Calculated properties

Within PET-OMat-S (machine-learned potential), Cu6CoPt (space group P4/mmm, No. 123) ((001) plane strained biaxially by +1.6%) is found to have an E_strained − E_unstrained of 1.964 meV atom⁻¹ and an avg. in-plane stress (+ = tension) of 1.470 GPa.
cubic SnWO4 was studied in DFT-PBEsol, where its formation energy from the elements equals -1.89 eV atom⁻¹. In the lab, SnWO4 (phase not stated) shows a formation enthalpy of -1163 kJ/mol, or -2.009 eV/atom (298 K).
Zr3HfO8 (space group Pmm2) was studied in DFT-HSE06, where its computed smallest valence-to-conduction band gap at the same k-point equals 5.907 eV.
Within HISS, C6H4F8N2O6 (space group P-1) (+1.6% biaxial strain in the (100) plane, other dimensions held) (remark: doubtful) is found to have a directional harmonic mean hole mass ⟨1/m_h*⟩⁻¹ of 7.873 m₀.